Calculated properties

## SrAg5 (space group P6/mmm)
r2SCAN results
energy of formation: -0.18 eV per atom

## Ca<sub>3</sub>GeSe<sub>4</sub> (space group Pmn2<sub>1</sub>, No. 31)
r2SCAN+rVV10 results
energy of formation: -1.78 eV per atom

## NiSiTe (space group F-43m, No. 216)
PBEsol results
energy of formation: 0.01 eV per atom

## TiGeTe (space group P4/nmm, No. 129)
PBEsol results
energy of formation: -0.64 eV per atom

## PbSe (space group Cmcm, No. 63)
r2SCAN results
energy of formation: -0.64 eV per atom
experiment: PbSe (clausthalite, Fm-3m): formation enthalpy -100 kJ/mol (298.15 K)

## VO<sub>2</sub>(ClO<sub>2</sub>) (space group P1, No. 1), without spin polarization
r2SCAN+rVV10 results
energy of formation: -1.34 eV per atom

## BaZrTe<sub>3</sub> (space group Pnma, No. 62)
r2SCAN results
energy of formation: -1.44 eV per atom

## La<sub>2</sub>W<sub>3</sub>O<sub>12</sub> (space group C2/c, No. 15)
r2SCAN results
energy of formation: -2.87 eV per atom
experiment: formation enthalpy -4540 kJ/mol, or -2.768 eV/atom